Computed values

| Crystal | Symmetry | Case | Theory | Magnetic moment of Os (at the transition state) [μB] |
|---|---|---|---|---|
| Ir | #225 | Os diffusion by exchange with a vacancy, substitutional on the Ir site, paired with V_Ir | optB86b-vdW on r2SCAN geometries | 0 |